Calculated properties

Formula, Space group, Case, Functional, Remark, Result
4-fold vacancy in Y₂O₃ (Δμ(O) = −4 eV), -, -, "VASP (HSE06 single points, Freysoldt)", -, relaxation energy for the first trapped electron 0.970 eV; optical trap depth E_opt for the first electron 3.68 eV; binding energy E_bind 0.000 eV
"Al2O3: α-Al2O3 with 1 C, 1 Mg and 2 H added, and 2 Al removed, in charge state +2, structure 6c7ba2", -, -, our DFT code (PBEsol), -, energy change from the start -0.34 eV
cubic CsInSiF₆, "F4̄3m, #216", -, HSE, -, theoretical direct gap Eg^dir 6.15 eV
"GaAs, doped with 10^18.1 cm⁻³ Zn, grown at 750 °C with anion share 0.2 and 10^−2 bar of hydrogen, annealed at 500 °C", -, -, VASP (PBEsol with hybrid band edges), "in holes, at the solubility limit", doping limit in cm⁻³ (log10) 19.35
hexagonal lanthanum ruthenium boride (LaRu₃B₂), "P6/mmm, #191", (101̄0) slab, r²SCAN, -, E_surf 2.14 J m-2
Ac2Rh5B4, Fmmm, (010) surface, r²SCAN, -, E_surf 1.55 J m-2
O3-NaTiO₂, -, -, GGA-PBE, -, ρ_calc 3.97 g/cc; ΔE vs. competing phases 6 meV atom⁻¹; crystal binding energy relative to isolated atoms 5.59 eV/atom; N(EF) 0.45 per eV per atom
IrSbTe, P213, -, r²SCAN, -, magnetic moment 0.00 Bohr magnetons per atom